MoWTaN3 in R3 (under uniaxial strain of +1.5% in the [0001] direction, other dimensions fixed) was studied in DFT (r2SCAN), where its mean distance to the closest neighbouring atom equals 2.198 Å, its shortest N nearest-neighbour distance equals 2.191 Å and its d_max from N to its first coordination shell equals 2.237 Å. Within hybrid DFT (HSE06), silver gallium telluride (AgGaTe2) in P3m1 (remark: doubtful: it includes the strain energy of another functional's geometry) is found to have a formation energy per atom of -0.18 eV atom⁻¹. Experiment gives AgGaTe2 (I-42d) a formation enthalpy of -140.2 kJ/mol.